1. Ba2GeTe2S2 (space group P21/m): r2SCAN+rVV10 formation energy per atom -1.5 eV/atom
2. Ni9NbSc2 (space group P6_3/mmc): r2SCAN formation energy per atom -0.4 eV/atom